Computed values

PBEsol run on Bi3Ca3Na (space group R3c) finished: mass density = 5.90 g/cm³, energy relative to competing phases = 102 meV per atom, electronic DOS g(E_F) = 0.74 per eV per atom
r2SCAN run on ZnLi6O4 (space group P4_2/nmc) finished: shear modulus G = 66 GPa, modulus of elasticity in tension = 160 GPa
HSE06 run on W6VO12 (space group R-3) finished: calculated energy gap = 1.02 eV
r2SCAN run on BeTi3B5 (space group Imma) finished: intraband plasma energy at the r2SCAN level = 3.33 eV, r2SCAN square-wire resistivity ρ (w = 8 nm, T = 300 K) = 28.3 uOhm cm, ρ_ph(77 K) from Ziman's resistivity formula = 0.72 uOhm cm, Drude mean free time of electrons at room temperature from the r2SCAN functional = 26.6 fs, temperature coefficient of the phonon-limited resistivity at room temperature in r2SCAN = 0.495 % per K, r2SCAN electrical resistivity anisotropy ratio (max/min) = 1.52
Boltzmann equation in r2SCAN run on Al4ZnMgS8 (space group F-43m), temperature: 300 finished: directionally averaged lattice contribution to the thermal conductivity at room temperature (DFT, r2SCAN) = 9.7 W/(m K), minimum over directions of the lattice thermal conductivity κ_l at room temperature from r2SCAN Boltzmann transport = 9.73 W/(m K), anisotropy factor κ_lat(max)/κ_lat(min) at room temperature from the BTE with the r2SCAN meta-GGA = 1.00, mean ratio of phonon line width to phonon frequency at room temperature (DFT-BTE, r2SCAN) = 1.46 %, r2SCAN BTE coherent share of κ_lat at room temperature = 5.58 %
isotropic Eliashberg theory in r2SCAN run on Rh2B (space group P6_3/mmc), spin-orbit: if heavy finished: isotropic Migdal–Eliashberg critical temperature = 1.2 K
r2SCANh run on Ga25CdP25S (space group R3) finished: heat of formation = -0.54 eV per atom
r2SCAN run on TbReCo (space group Cmcm) finished: mean linear thermal expansion coefficient at room temperature within the full quasi-harmonic approximation (r2SCAN) = 8.7 ppm/K, fraction of the positive contribution to thermal expansion canceled by modes with negative Grüneisen parameters at room temperature (r2SCAN) = 0.00 %, thermal stress coefficient on Si (CTE from r2SCAN) = 1.25 MPa/K
r2SCAN run on Ni2Be2P (space group I4mm), (001) surface, no spin finished: surface energy γ = 0.99 J/m²
a symmetry test for piezoelectricity run on CaTe (space group P6_3/mmc) finished: maximum energy harvesting figure of merit e31,f²/ε = 0.0 GPa, d_h = 0.0 pC/N, max. piezoelectric shear coefficient d_shear = 0.0 pC/N, k²_max (thickness-shear mode) = 0.0 %
r2SCAN+U run on MoWO4 (space group Cmmm) finished: pressure coefficient of the highest zone-center phonon frequency = 3.80 cm⁻¹ per GPa, Grüneisen constant of the highest-wavenumber vibration at the Brillouin zone centre = 1.13, pressure-induced shift rate of the highest-frequency Raman peak = 3.80 cm⁻¹ per GPa, smallest zone-centre mode Grüneisen parameter γ_i (ω > 50 cm⁻¹) = -4.25, bulk modulus under hydrostatic pressure = 229 GPa, highest zone-centre vibrational wavenumber excluding the longitudinal-optical (LO) shift = 772 1/cm
r2SCANh run on Ti2Bi2O7 (space group P2_12_12_1) finished: calculated direct band gap = 3.63 eV, calculated electronic band gap E_g with SOC included = 3.38 eV, mass density = 7.33 g/cm³, energy relative to competing phases = 21 meV per atom; vs measured: Ti2Bi2O7 (Fd-3m): band gap = 3.0 eV; Ti2Bi2O7 (pyrochlore, Fd-3m): band gap = 2.8 eV (approximate)
r2SCAN run on NiTc3Sc2 (space group R-3m) finished: energy relative to competing phases = 11 meV per atom, electronic DOS g(E_F) = 0.82 per eV per atom
r2SCAN run on Sn4Mn4Ca3Na (space group P4mm) finished: V/N = 25.0 Å^3/atom
r2SCAN+U, quasi-harmonic to first order run on layered perovskite Ti2La2O7 (space group P2_1) finished: r2SCAN+U mean linear CTE at room temperature = 8.4 ppm/K, linear expansion coefficient α averaged over 300–1000 K using r2SCAN with a Hubbard U correction = 9.5 ppm/K, r2SCAN+U Grüneisen parameter γ at room temperature = 1.37, r2SCAN+U thermal pressure coefficient at room temperature = 3.48 MPa/K
r2SCAN+rVV10 run on TlAg7Se (space group P4/nmm) finished: magnetization M = 0.00 μ_B/atom
PBEsol run on Co2InP (space group Pmmn), (001) surface, no spin finished: work function = 3.62 eV
HSE06 run on Bi2BaO4 (space group C2/m) finished: calculated energy gap = 3.72 eV
Boltzmann equation in r2SCAN+rVV10 run on MoSiP3 (space group P-3m1), temperature: 300 finished: Tr(κ_L)/3 at room temperature from DFT (r2SCAN) and the Boltzmann transport equation = 51.19 W/(m K), minimum over directions of the lattice thermal conductivity κ_l at room temperature from r2SCAN Boltzmann transport = 2.12 W/(m K), κ_lat anisotropy (most conductive over least conductive direction) at room temperature in r2SCAN with a dispersion correction = 35.8, mode-averaged phonon linewidth normalized by frequency at room temperature in r2SCAN with van der Waals corrections = 0.2 %, r2SCAN BTE coherent share of κ_lat at room temperature = 0.00 %
r2SCAN+U run on FeAl3O6 (space group R3), (2-1-13) surface finished: surface energy γ = 1.89 J/m²
r2SCAN run on L10 GaMn finished: heat of formation = -0.23 eV per atom
PBEsol run on Ni3Co4Fe (space group I4/mmm) finished: electrical resistivity due to phonon scattering at room temperature along the least resistive direction = 2.36 uOhm cm, average phonon-limited current spin polarization = 93 %, magnitude of the mean phonon-limited current spin polarization = 93 %, largest phonon-limited transport spin polarisation along any direction = 95 %
r2SCAN+rVV10 run on GaAgK2As2 (space group Ibam) finished: shear modulus G = 17 GPa, modulus of elasticity in tension = 43 GPa
rev-vdW-DF2 run on Ga5Sb2 (space group R-3m) finished: V/N = 22.8 Å^3/atom
r2SCAN run on Cd2ZnGaSi2As5S (space group P1), (1-10) surface finished: surface energy γ = 0.58 J/m²
r2SCAN run on Ga2GeAs2 (space group R3m) finished: mass density = 5.27 g/cm³, energy relative to competing phases = 17 meV per atom, cohesive energy = 3.41 eV per atom
r2SCAN run on HfLu2O5 (space group Cmcm) finished: V/N = 14.9 Å^3/atom
a learned potential, Reuss's bound at 300 K, on a structure that the potential relaxed and DFT didn't run on Ti3LiN4 (space group Cmmm) finished: MLFF Reuss bound on the bulk modulus at room temperature = 231.7 GPa
r2SCANh run on PtZnCu2O4 (space group Cmmm) finished: calculated direct band gap = 2.26 eV, mass density = 8.18 g/cm³, energy relative to competing phases = 37 meV per atom
r2SCAN run on NbMo6N4 (space group C2/m) finished: calculated energy gap = 0.00 eV
HSE06 run on MgBr2 (space group P4_2/mnm) finished: V/N = 27.1 Å^3/atom
Boltzmann equation in PET-MAD, on a structure that the potential relaxed and DFT didn't run on Be2PH (space group Pm), temperature: 300, grain: 20 finished: mean phonon thermal conductivity κ_ph at room temperature and 20 nm grain size from the Boltzmann transport equation with a machine-learned interatomic potential = 7.48 W/(m K)